Calculated properties

Compound	System	Method	Remark	Result
Sc-doped polar orthorhombic Hf<sub>0.5</sub>Zr<sub>0.5</sub>O<sub>2</sub> (Pca2₁) with Sc on 12.5% of cation sites and charge-compensating vacancies on 3.12% of O sites	(001)-oriented film at 0% epitaxial strain, biaxial, one Hf<sub>14</sub>Zr<sub>14</sub>Sc<sub>4</sub>O<sub>62</sub> special quasirandom structure, uniform switching through the Pbcm phase, oxygen ions passing through the cation planes	DFT-r2SCAN	not checked against measurements	E<sub>reversed</sub> − E<sub>initial</sub> (dopants fixed in place) 13.9 meV per formula unit; spontaneous polarisation along c, taken as half the switched charge 73.2 μC/cm2
polar orthorhombic (Pca21) HfO2 with Y on 6.25% of the cation sites and compensating vacancies on 1.56% of the O sites	(111) film at +1% biaxial strain, one quasi-random Hf30Y2O63 cell, uniform polarization reversal with the polar and spacer layers swapping roles	r²SCAN+rVV10	not checked against measurements	E<sub>reversed</sub> − E<sub>initial</sub> (dopants fixed in place) 14.0 meV per formula unit; spontaneous polarisation along c, taken as half the switched charge 46.1 μC/cm2; out-of-plane P<sub>s</sub> 26.5 μC/cm2